According to r2SCAN, neutral V_Ge (site 1 of 3) in monoclinic SnGe₃Si₁₀ [Cm] (relative to the pure elements, supercell of 28 atoms) (remark: doubtful: it includes the strain energy of another functional's geometry) has an energy of formation of 3.66 eV.
According to r2SCAN, neutral V_Sc in tetragonal Co₃Ti₂Sc [P4/mmm] (relative to the pure elements, supercell of 24 atoms) (remark: doubtful) has an energy of formation of 3.61 eV.
At the PBEsol level, neutral Hᵢ in tetragonal AlNi₄Ca₂Si₃ [P4̄m2] (relative to the pure elements, supercell of 30 atoms) shows an energy of formation of -0.27 eV.
At the PBEsol level, neutral V_Rh in cubic Rh₆Ca₂B [Fm3̄m] (relative to the pure elements, supercell of 36 atoms) shows an energy of formation of 1.30 eV.
At the MACE-MPA-0 (machine-learned potential) level, neutral V_P in monoclinic Ga₂InPAs₂ [Cm] (relative to the pure elements, supercell of 36 atoms) shows an energy of formation of 2.36 eV.
At the HSE06 level, a neutral Ta vacancy (site 1 of 3) in Ta4Nb3VC8 [P2/m] (32-atom cell, from the pure elements) (remark: doubtful: it includes the strain energy of another functional's geometry) shows an energy of formation of 4.76 eV.
According to r2SCAN, neutral Bi_Pd (site 3 of 5) in tetragonal BiZn₃Pd₁₂ [P4/mmm] (relative to the pure elements, supercell of 32 atoms) has an energy of formation of 0.09 eV.
According to HSE06, neutral Niᵢ in triclinic NiSe₂V₂O₁₀ [P1̄] (relative to the pure elements, supercell of 30 atoms) has an energy of formation of -1.11 eV.
At the SevenNet-0 (machine-learned potential) level, neutral Cuᵢ in trigonal Zn₅CdSeTe₅ [P3m1] (relative to the pure elements, supercell of 36 atoms) shows an energy of formation of 0.94 eV.
At the HSE06 level, neutral Zrᵢ in tetragonal ordered ZrCuGe₀.₅Si₀.₅P [P4̄m2] (relative to the pure elements, supercell of 32 atoms) (remark: doubtful: it includes the strain energy of another functional's geometry) shows an energy of formation of 5.07 eV.
At the r2SCAN level, neutral Pt_Y in tetragonal BiPt₂Y₂ [P4/mbm] (relative to the pure elements, supercell of 30 atoms) shows an energy of formation of 3.05 eV.
According to HSE06, neutral V_Ag (next to 9 Ag and 3 Cu) in trigonal CuAg₈ [P3̄1m] (27-atom cell, Cu-rich growth conditions) (remark: doubtful: it includes the strain energy of another functional's geometry) has an energy of formation of 0.72 eV.